Simulation summary

Within r2SCAN+rVV10, HgCdTe$_2$ (mercury cadmium telluride) (space group I$\bar{4}$2d) (temperature: 300) is found to have a maximum directional lattice thermal conductivity at 300 K from the Boltzmann transport equation with r2SCAN of 0.66 W/m-K, an average LTC at 300 K excluding isotope scattering, from r2SCAN Boltzmann transport calculations of 0.66 W/m-K, a proportion of heat-carrying phonon scattering due to four-phonon interactions in an r2SCAN BTE calculation at 300 K of 38.6 %, a thermal-conductivity-weighted median phonon mean free path at 300 K from r2SCAN BTE calculations of 12.3 nm, a r2SCAN phonon thermal conductivity in the a direction at 300 K from Boltzmann transport theory of 0.66 W/m-K and a κ$_{lat}$,b (300 K, BTE, r2SCAN) of 0.66 W/m-K. Within r2SCAN+rVV10, Hg2Cd2TeSe3 (space group C2) (temperature: 300) is found to have a maximum directional lattice thermal conductivity at 300 K from the Boltzmann transport equation with r2SCAN of 0.43 W/m-K, an average LTC at 300 K excluding isotope scattering, from r2SCAN Boltzmann transport calculations of 0.42 W/m-K, a proportion of heat-carrying phonon scattering due to four-phonon interactions in an r2SCAN BTE calculation at 300 K of 39.8 %, a thermal-conductivity-weighted median phonon mean free path at 300 K from r2SCAN BTE calculations of 4.4 nm, a r2SCAN phonon thermal conductivity in the a direction at 300 K from Boltzmann transport theory of 0.42 W/m-K and a κ$_{lat}$,b (300 K, BTE, r2SCAN) of 0.40 W/m-K. CsCdAs (cesium cadmium arsenide) (space group P4/nmm) (temperature: 300) was studied in r2SCAN+rVV10, where its maximum directional lattice thermal conductivity at 300 K from the Boltzmann transport equation with r2SCAN equals 2.21 W/m-K, its average LTC at 300 K excluding isotope scattering, from r2SCAN Boltzmann transport calculations equals 1.74 W/m-K, its proportion of heat-carrying phonon scattering due to four-phonon interactions in an r2SCAN BTE calculation at 300 K equals 9.3 %, its thermal-conductivity-weighted median phonon mean free path at 300 K from r2SCAN BTE calculations equals 19.7 nm, its r2SCAN phonon thermal conductivity in the a direction at 300 K from Boltzmann transport theory equals 2.21 W/m-K and its κ$_{lat}$,b (300 K, BTE, r2SCAN) equals 2.21 W/m-K.